## substitutional S at one Se site next to a vacant Se site in the same Se plane of freestanding single-layer 2H-WSe2
rev-vdW-DF2 results
remark: not checked against measurements
binding energy E_b (neutral defects, positive = bound): -0.01 eV

## adjacent Nb-on-Mo and F-on-S substitution pair in suspended monolayer 2H-MoS2
r2SCAN+rVV10 results
remark: not checked against measurements
binding energy E_b (neutral defects, positive = bound): 1.64 eV